Calculations on chlorine replacing oxygen (Cl_O) (4-fold site) in Zr₃La₄O₁₂ (R-3) (1 of 24 replaced) with r2SCAN+D3(BJ)-ATM (remark: doubtful: it includes the strain energy of another functional's geometry) yield a substitution energy of 3.86 eV. Calculations on arsenic replacing sulfur (As_S) in HgAgSBr (Pmma) (1 of 8 replaced) with PET-OMAD-S (machine-learned potential) yield a substitution energy of 1.06 eV.